* clean Ru(0001), reaction Hf(NMe2)4 → Hf(NMe2)3* + NMe2* (Hf(NMe2)4 = tetrakis(dimethylamido)hafnium) at a full inhibitor layer of aniline (bound by aniline → C6H6N* + ½ H2; 1.9 per nm²), lateral cell area: 1.57 nm²: r2SCAN+rVV10 (remark: not checked against measurements) E(adsorbed products) − E(separated reactants) -1.33 eV
* amorphous HfO2 with 6.7 OH per nm², reaction O-H* + SiMe2(NMe2)2 → O-SiMe2(NMe2)* + HNMe2 (SiMe2(NMe2)2 = bis(dimethylamino)dimethylsilane), 1.19 nm² cell: rev-vdW-DF2//r2SCAN+rVV10 (remark: not checked against measurements; one patch of a glass that a learned potential made; other bonds change too) overall reaction energy, separated reactants to separated products -0.75 eV, product desorption energy 0.44 eV
* decomposition of surface-bound SiH$_2$I to surface-bound SiHI and hydrogen adatom on Mo(110): optB88-vdW//rev-vdW-DF2 (remark: not checked against measurements) ΔE of reaction with adsorbates at infinite separation -0.44 eV
* F–Si bond scission of SiF* to F* + Si* over W(110): optB88-vdW//rev-vdW-DF2 (remark: not checked against measurements) ΔE of reaction with adsorbates at infinite separation 0.30 eV
* amorphous TiO2 with 4.1 OH per nm², reaction O-H* + HfCl4 → O-HfCl3* + HCl at a full inhibitor layer of pyridine (bound by pyridine + H* → C5H6N*; 1.4 per nm²), 1.46 nm² cell: ωB97M-V//r2SCAN+rVV10 (remark: not checked against measurements; includes a rearrangement of the surface; one patch of a glass that a learned potential made; the reference layer relaxed to a lower form) overall reaction energy, separated reactants to separated products -0.48 eV
* Cu$_2$O(100) with 5.6×10¹⁴ cm⁻² bridging OH (copper native oxide model), reaction C5H7O2* + H2 → Hacac + H* at a full inhibitor layer of acetylacetone (enol) (bound by Hacac + OH* → C5H7O2* + H2O; 2.8 per nm²), lateral cell area: 1.43 nm²: HSE06-D3(BJ)//r2SCAN+rVV10 (remark: r2SCAN+rVV10 missed its lab check on layers' densities and losses) E(adsorbed products) − E(separated reactants) -0.15 eV, overall reaction energy, separated reactants to separated products 0.48 eV, product desorption energy 0.63 eV
* clean Cu(111), reaction [C2H3O2]* + HfCl4 → Cl* + [C2H3O2]HfCl3* at a full inhibitor layer of acetic acid (bound by AcOH → C2H3O2* + ½ H2; 6.7 per nm²), less one molecule per cell,, lateral cell area: 1.48 nm²: optB88-vdW//r2SCAN+rVV10 (remark: not checked against measurements) E(adsorbed products) − E(separated reactants) -1.72 eV
* SiO$_2$(101) (α-cristobalite, 4.9 Si-H/nm²), reaction Si-H* + aniline → Si-NHPh* + H2, lateral cell area: 1.63 nm²: HSE06-D3(BJ)//r2SCAN+rVV10 (remark: not checked against measurements) E(adsorbed products) − E(separated reactants) -0.82 eV, overall reaction energy, separated reactants to separated products -0.75 eV, product desorption energy 0.07 eV